Task: estimate the r2SCAN result for Hf$_2$CdC in P6$_3$/mmc.
Answer: volume per atom 17.6 Å3/atom

Q: What does r2SCAN give for LiSc8In23 in P4/mmm?
A: The G-modulus is 33 GPa and the tensile modulus is 85 GPa.

Task: estimate the r2SCAN result for Mg$_5$Se$_4$S in Immm.
Answer: clamped-ion permittivity ε$_∞$ computed with the r2SCAN functional 5.58

Task: estimate the HSE06 result for ZnBe$_3$Se$_4$ in P-43m.
Answer: theoretical band-gap energy 3.56 eV

Task: estimate the r2SCAN result for KLa$_4$Se$_5$ in C2/m.
Answer: calculated density 5.59 g cm⁻³, energy relative to competing phases 24 meV atom⁻¹, cohesion energy 5.09 eV per atom and DOS at E$_F$ 0.44 per eV per atom

Task: estimate the r2SCAN+D4 result for NdBiO$_2$Br$_2$ in P4mm.
Answer: calculated density 7.24 g cm⁻³ and energy relative to competing phases 3 meV atom⁻¹

Task: estimate the r2SCAN result for Th$_2$CoC(010) in Cmcm (remark: on the Th side of (010)).
Answer: DFT-r2SCAN reaction barrier for N$_2$ dissociation starting from the free molecule and clean surface 0.00 eV

Task: estimate the r2SCAN+rVV10 result for defect chalcopyrite ZnAl$_2$Te$_4$.
Answer: volume per atom 30.6 Å3/atom